Computed values

formula	space group	method	remark	calculated direct gap Eg,dir [eV]
FePS₃	C2/m, No. 12	rev-vdW-DF2	not the ground state; doubtful: the gap is so narrow that the bands may be crossed or inverted	0.184